Crystal & Symmetry & Case & Functional & Result \\
\hline
Co2HfSiGe & I4mm & 1 + 1 superlattice & PBEsol+DMFT & largest lasting moment of a d shell in the paramagnet 0.149 μB; largest instantaneous moment of a d shell 1.364 μB; mass enhancement of the quasiparticles 1.269 \\
MoWPt4 & Pmmm & 1 + 1 superlattice & GGA-PBEsol & density of states within about 0.4 eV of the Fermi level 0.550 states/eV per atom \\